| Compound | Symmetry | Functional | Volume [A^3/atom] |
|---|---|---|---|
| Au2CuPd2Sn | R3m | PBEsol | 17 |